Calculated properties

[r2SCAN] tetragonal CuPAs₂ (No. 122): V/N = 20 A^3/atom
[HSE06] monoclinic MgCd₃Zn₄O₈ (No. 6), N substituting for O (site 8 of 8), substitution level 1/16: a = 5.915 Å, cell length b = 3.386 Å, unit-cell edge length c = 10.76 Å, average distance from the impurity site to the 4 nearest atoms = 2.075 Å, relative change in mean atomic volume = 0.185 %
[PBEsol] monoclinic Ta₂NbIn₂S₆ (No. 5), neutral In vacancy, 33-atom cell, chemical potentials of the pure elements: E_f = 0.2 eV
[r2SCAN] spinel cadmium indate (No. 227), Mo substituting for In, substitution level 1/8 (remark: doubtful: the moment doesn't fit the electron count, so bands are partly filled on this k-mesh): M_tot per cell = 2.795 μB, highest spin magnetic moment among all atomic sites = 1.843 μB
[r2SCAN] monoclinic PtPdTe₂Se₂ (No. 7): a = 6.495 Å, cell length b = 6.418 Å, unit-cell edge length c = 6.410 Å
[HSE06] monoclinic Au₃Sn₂Bi₂(110) surface (No. 12), slab thickness = 4.0 Å (remark: doubtful): D(E) averaged from about 0.2 eV below to about 0.2 eV above E_F = 0.309 states/eV per atom
[r2SCAN+D3(BJ)-ATM] triclinic copper(II) orthovanadate (No. 2), Zr substituting for vanadium, substitution level 1/4: M_tot per cell = 5 μB, highest spin magnetic moment among all atomic sites = 0.694 μB
[PBEsol] triclinic Ca₃LaPt₈ (No. 1), neutral Pt vacancy (site 4 of 4), 36-atom cell, chemical potentials of the pure elements: E_f = 2.4 eV
[r2SCAN] TiPdSi (Pnma), Ga substituting for Si, 1 in 16: a = 6.337 Å, cell length b = 3.768 Å, unit-cell edge length c = 7.411 Å, average distance from the impurity site to the 9 nearest atoms = 2.614 Å, relative change in mean atomic volume = 0.345 %
[OFR2] CuAl2-type AgIn₂: D(E) averaged from about 0.4 eV below to about 0.4 eV above E_F = 0.400 states/eV per atom
[r2SCAN] cubic cadmium oxide (No. 225), As substituting for O, substitution level 1/16: ΔE_sub = 4.8 eV
[r2SCAN] rhombohedral Au₄In₂Sb(101̄1) surface (No. 166), slab thickness = 6.2 Å: work function φ = 4.4 eV